[r²SCAN on r²SCAN+rVV10 geometries] bare β-Si3N4 (10-10) surface, Cl atom (bonded to Si of the surface) of reacted SiMe3Cl (split into C3H9Si (on N) and Cl (on Si)), coverage 0.76 per nm² (remark: other products may be lower): Bader charge of Cl (ground state) = -0.76 e, Bader charge of Cl (with the core hole, counting its charge) = 0.02 e, adsorbate's gain of Bader electrons with the core hole (which overstates the charge transfer) = 0.20
[r²SCAN on r²SCAN+rVV10 geometries] bare (10-10) face of GaN, Cl atom (bonded to Si, and to Ga of the surface; Cl-Si 2.13 Å, Cl-surface Ga 2.53 Å; one of 2 alike) of intact adsorbed Si2Cl6, coverage 1.01 per nm² (remark: partly dissociated, with a bond stretched by over 18%; at best metastable, as a reacted form is lower): Bader charge of Cl (ground state) = -0.70 e, Bader charge of Cl (with the core hole, counting its charge) = -0.03 e, adsorbate's gain of Bader electrons with the core hole (which overstates the charge transfer) = 0.19
[r²SCAN on r²SCAN+rVV10 geometries] bare monoclinic-phase ZrO2 (-111) substrate, Cl atom (bonded to Si) of intact adsorbed SiHCl3, coverage 0.75 per nm² (remark: at best metastable, as a reacted form is lower): Bader charge of Cl (ground state) = -0.72 e, Bader charge of Cl (with the core hole, counting its charge) = 0.03 e, adsorbate's gain of Bader electrons with the core hole (which overstates the charge transfer) = 0.18
[r²SCAN on r²SCAN+rVV10 geometries] clean (111) surface of iridium, Cl atom (bonded to In) of intact adsorbed InCl3, coverage 0.98 per nm² (remark: at best metastable, as a reacted form is lower): Bader charge of Cl (ground state) = -0.55 e
[r²SCAN on r²SCAN+rVV10 geometries] amorphous HfO2 with a surface fluorine density of 6.7 nm⁻², Cl atom (bonded to Ti; Cl-Ti 2.19 Å) of intact adsorbed TiCl4, coverage 0.84 per nm² (remark: one small patch, and a learned potential made the glass; the surface is metastable, as it has a lower form; a bond of the surface opens): Bader charge of Cl (ground state) = -0.48 e, Bader charge of Cl (with the core hole, counting its charge) = 0.10 e, adsorbate's gain of Bader electrons with the core hole (which overstates the charge transfer) = 0.21
[r²SCAN on r²SCAN+rVV10 geometries] bare (0001) surface of α-Al2O3, Cl atom (bonded to Al of the surface) of intact adsorbed SiH3Cl, coverage 0.73 per nm² (remark: partly dissociated, with a bond stretched by over 18%; at best metastable, as a reacted form is lower; a bond of the surface opens): Bader charge of Cl (ground state) = -0.78 e, Bader charge of Cl (with the core hole, counting its charge) = 0.00 e, adsorbate's gain of Bader electrons with the core hole (which overstates the charge transfer) = 0.16
[r²SCAN on r²SCAN+rVV10 geometries] clean (110) surface of molybdenum, Cl atom (bonded to 3 Mo of the surface; one of 3 alike) of reacted NbCl5 (split into Cl2Nb (on Mo) and 3 × Cl (on Mo)), coverage 0.89 per nm² (remark: other products may be lower): Bader charge of Cl (ground state) = -0.66 e, Bader charge of Cl (with the core hole, counting its charge) = -0.13 e, adsorbate's gain of Bader electrons with the core hole (which overstates the charge transfer) = 0.58, range of the initial-state Cl 2p3/2 shifts over the like atoms (highest less lowest) = 0.16 eV
[r²SCAN on r²SCAN+rVV10 geometries] Ge(100)-p(2×2) (clean, buckled dimers), Cl atom (bonded to Ta, and to Ge of the surface) of intact adsorbed TaCl5, coverage 0.78 per nm²: Bader charge of Cl (ground state) = -0.58 e, Bader charge of Cl (with the core hole, counting its charge) = 0.01 e, adsorbate's gain of Bader electrons with the core hole (which overstates the charge transfer) = 0.31
[r²SCAN on r²SCAN+rVV10 geometries] Si(100)-p(2×2) (clean, buckled dimers), Cl atom (in Cl3W; bonded to W, and to Si of the surface; one of 2 alike) of reacted WCl5 (split into Cl3W (on Si) and 2 × Cl (on Si)), coverage 0.85 per nm² (remark: other products may be lower): Bader charge of Cl (ground state) = -0.67 e, Bader charge of Cl (with the core hole, counting its charge) = -0.05 e, adsorbate's gain of Bader electrons with the core hole (which overstates the charge transfer) = 0.32
[r²SCAN on r²SCAN+rVV10 geometries] bare Cu(110), Cl atom (bonded to 2 Cu of the surface) of the adsorbed product of the step SiH2Cl2 → SiH2Cl* + Cl*, coverage 0.93 per nm² (remark: the product may have lower forms): Bader charge of Cl (ground state) = -0.56 e, Bader charge of Cl (with the core hole, counting its charge) = -0.01 e, adsorbate's gain of Bader electrons with the core hole (which overstates the charge transfer) = 0.50
[r²SCAN] ZrB2 (zirconium diboride) (space group P6/mmm, No. 191), point defect Cl(i), most stable site, Cl next to 2 B: Bader charge of Cl = -1.46 e, Bader volume of Cl = 13.6 Å³
[r²SCAN] TiC (titanium carbide) (space group Fm-3m, No. 225), Cl hopping between interstitial positions, at rest Cl takes a site of C and pushes that atom out, at the highest saddle for diffusion in three dimensions, Cl next to 4 Ti and 2 C, host C displaced off the lattice sites: Bader charge of Cl = -0.82 e, Bader volume of Cl = 17.0 Å³
[r²SCAN on r²SCAN+rVV10 geometries] hydroxylated (001) surface of anatase TiO2 with 4.7 terminal OH groups per nm², Cl atom (bonded to Mo, and to Ti of the surface) of intact adsorbed MoO2Cl2, coverage 0.78 per nm² (remark: the real surface's full reconstruction is left out): Bader charge of Cl (ground state) = -0.61 e, Bader charge of Cl (with the core hole, counting its charge) = 0.05 e, adsorbate's gain of Bader electrons with the core hole (which overstates the charge transfer) = 0.21
[r²SCAN on r²SCAN+rVV10 geometries] (2×1)-reconstructed Si0.5Ge0.5(100) with each dimer atom capped by a single H, Cl atom (bonded to Ta; Cl-Ta 2.34 Å; one of 4 alike) of intact adsorbed TaCl5, coverage 0.82 per nm² (remark: one random arrangement of the alloy): Bader charge of Cl (ground state) = -0.55 e, Bader charge of Cl (with the core hole, counting its charge) = 0.06 e, adsorbate's gain of Bader electrons with the core hole (which overstates the charge transfer) = 0.15
[r²SCAN] an extra Cl atom in amorphous Al60Ti40, in one cell, at the highest saddle of the easiest endless path, with nearby atoms Ti 2.29, Ti 2.30, Ti 2.32, Al 2.39, Al 2.40 Å away (remark: a learned potential made the glass): Bader charge of Cl = -1.31 e, rough partial volume of Cl = 23.5 Å³, change in the cell's magnetic moment on adding Cl = -0.45 μB, largest displacement of a host atom (one of Al) = 1.04 Å
[r²SCAN] one additional Cl atom incorporated in an amorphous Ta4N matrix, in one cell, at the highest saddle of the easiest endless path, with nearby atoms Ta 2.47, Ta 2.47, Ta 2.49, Ta 2.51, Ta 2.62, Ta 2.98 Å away (remark: a learned potential made the glass): Bader charge of Cl = -0.98 e, rough partial volume of Cl = 19.8 Å³, largest displacement of a host atom (one of Ta) = 1.59 Å